{"compound": "6-layer WSe2 slab in AbA CaC AbA BcB AbA BcB registry", "system": "site order: bottom to top, uppercase = anion", "method": "r2SCAN+rVV10", "remark": "not checked against measurements", "share of the valence band maximum on layer 6 from the bottom [%]": 5, "conduction band minimum relative to the vacuum above (at 0.56 of the way from Γ to K) [eV]": -3.872, "share of the conduction band minimum on layer 1 from the bottom [%]": 10, "share of the conduction band minimum on layer 2 from the bottom [%]": 33, "share of the conduction band minimum on layer 3 from the bottom [%]": 29, "share of the conduction band minimum on layer 4 from the bottom [%]": 16}
{"compound": "MoS2, 6 layers, stacking sequence AbA/BcB/CaC/AbA/CaC/AbA", "system": "site order: bottom to top, uppercase = anion", "method": "rev-vdW-DF2 with spin-orbit coupling", "remark": "not checked against measurements", "share of the valence band maximum on layer 6 from the bottom [%]": 6, "conduction band minimum relative to the vacuum above (at 0.56 of the way from Γ to K) [eV]": -4.694, "share of the conduction band minimum on layer 1 from the bottom [%]": 27, "share of the conduction band minimum on layer 2 from the bottom [%]": 37, "share of the conduction band minimum on layer 3 from the bottom [%]": 22, "share of the conduction band minimum on layer 4 from the bottom [%]": 8}